First-principles data

Within HSE06, the vanadium molybdenum germanide VMoGe₄ [C2/m] is found to have a V/N of 14.6 Å³ per atom.
Within LC-ωPBE, HfSn2O6 [P-31m] (+1.2% uniaxial strain along [0001]) is found to have a V/N of 12.0 Å³ per atom.
Within PBE0-1/3, SiGe [P63mc] (+1% biaxial strain in the (10-10) plane) is found to have a V/N of 21.5 Å³ per atom.
the La-Rh compound La₂Rh [Fm-3m] was studied in PET-OMat-S (machine-learned potential), where its V/N equals 29.8 Å³ per atom.